DFT results

## hexagonal Mn2Ge (#194), applied [0001]–[11-20] shear of +3%
PBEsol+DMFT results
maximum dynamically screened moment of a d shell in the paramagnetic state: 3.229 μ_B
highest instantaneous on-site magnetic moment of the d electrons: 3.454 μ_B

## trigonal Na2MnO2 (#164)
PBEsol+DMFT results
maximum dynamically screened moment of a d shell in the paramagnetic state: 4.359 μ_B
highest instantaneous on-site magnetic moment of the d electrons: 4.430 μ_B